First-principles data

Crystal, System, Theory, Remark, Lower limit of log10 of the uptake rate on Mo(110) over that on SiO2 (250 °C), Upper limit of log10 of the uptake rate on Mo(110) over that on SiO2 (250 °C)
clean Mo(110) vs. amorphous SiO2 with 4.1 OH/nm², "initial uptake of MoCl5 after the inhibitor methanesulfonic acid (100 Pa; a full layer wherever it stays), precursor at 10 Pa", transition-state theory on optB88-vdW//r²SCAN+rVV10 (no better than guessing on published processes), "r2SCAN+rVV10 missed its lab check on sticking probabilities; first steps on ideal surfaces, not a film's selectivity; one patch of a glass that a learned potential made; the limits are for a further step that takes 1 s or no time; the slab has a lower form; this approach missed its lab check on selectivity; uptake on Mo(110) is rough", -9.9, 15.7